Computed values

With GGA-PBEsol, we obtain for NaO3(010) surface in Imm2 (8.1 Å thick) a work function of 5.38 eV.
With LDA, we obtain for a (110) film of Ru3PtGeSi3 (about 11 Å thick) a work function of 5.12 eV.
Calculations on BaZnIn(010) surface in C2/m (10.0 Å thick) with HSE yield a work function of 3.03 eV.
With LDA, we obtain for the (110) surface of Zr3In2Al in P4/mmm (4.4 Å film) a work function of 3.90 eV.
With GGA-PBEsol, we obtain for Zr3ZnIn2(110) surface in P4/mmm (4.4 Å thick) a work function of 3.84 eV.
Calculations on Zr5MoRh4(110) surface in P4/mmm (4.7 Å thick) with r2SCAN+SOC yield a work function of 3.81 eV.
With GGA-PBEsol, we obtain for Ti4VN4(001) surface in I4/m (4.2 Å thick) a work function of 3.01 eV.
Calculations on Ta4AuSiC2(11-20) surface in P-6m2 (4.8 Å thick) with r²SCAN yield a work function of 4.15 eV.
Calculations on a 2D sheet of Hf3Ti2S4Se6 with GGA-PBEsol yield a work function of 5.41 eV.
With GGA-PBEsol, we obtain for Ir3RhIn4(100) surface in I4/mmm (6.9 Å thick) a work function of 4.83 eV.
Calculations on a thin film exposing the (110) face of TaNiAl2 (thickness ≈ 8 Å, indices referred to the ordered cell, Ga substituted for the outermost Al) with HSE yield a work function of 4.40 eV.
Calculations on Au2Cu2SnSb(100) surface in I4mm (4.2 Å thick) with r²SCAN yield a work function of 4.13 eV.
Calculations on Ti5Pd3(110) surface in P4/mmm (6.1 Å thick) with HSE yield a work function of 3.94 eV.
Calculations on Zr5C4N(010) surface in Immm (4.6 Å thick) with HSE yield a work function of 2.56 eV.
Calculations on the (100) surface of Sn2Si3C2Ge3 in I-4m2 (5.6 Å film) with r²SCAN (remark: doubtful: the cells may differ in a second way, such as a distortion that only some of them made, so their differences needn't come from the stated change) yield a work function of 4.88 eV.
Calculations on Ag3Cu(101) surface in P4/nmm (8.4 Å thick) with HSE yield a work function of 4.13 eV.
Calculations on Sn2HgS3(100) surface in I4/mmm (5.9 Å thick) with r²SCAN yield a work function of 4.63 eV.
Calculations on RhPd4Ni4(110) surface in I4/mmm (5.6 Å thick) with r²SCAN yield a work function of 4.74 eV.
With LDA, we obtain for PtAu4Ag(110) surface in Cmc21 (8.4 Å thick) a work function of 5.43 eV.
With GGA-PBEsol, we obtain for Ca2Pd6Sb3(10-10) surface in P-62m (6.6 Å thick) a work function of 3.84 eV.
Calculations on Zr2WVC4(11-20) surface in R3m (6.3 Å thick) with r²SCAN yield a work function of 3.56 eV.
With optPBE-vdW, we obtain for LaAg2Zn(11-20) surface in R-3m (9.1 Å thick) a work function of 3.82 eV.
With r²SCAN, we obtain for the (001) surface of NiFe in I41/amd (12.4 Å film) a work function of 4.61 eV.
With MS1, we obtain for a 2D sheet of Nb2AgF12 a work function of 8.31 eV.
With HSE, we obtain for a (110) film of ErZn (about 7 Å thick, with Y for the outermost Er) a work function of 3.78 eV.
With GGA-PBEsol, we obtain for Ta4MoCr(110) surface in P4/mmm (11.2 Å thick) a work function of 4.72 eV.
With HSE, we obtain for Rh4Al(110) surface in I4/m (4.2 Å thick) a work function of 4.47 eV.
With r2SCAN+D3(BJ)-ATM, we obtain for HfRuSi(100) surface in Pnma (9.5 Å thick) a work function of 4.79 eV.
Calculations on a thin film exposing the (110) face of TaNiGa (roughly 12 Å in thickness, outermost Ga sites occupied by Al) with HISS+SOC yield a work function of 4.44 eV.
Calculations on V2Sn(101) surface in I4/mmm (12.1 Å thick) with LDA yield a work function of 3.82 eV.
Calculations on the (11-20) surface of Ni3Cu in R-3m (4.9 Å film) with GGA-PBEsol yield a work function of 4.55 eV.
With HISS, we obtain for the (100) surface of ZnAl in P4/nmm (12.7 Å film) a work function of 4.04 eV.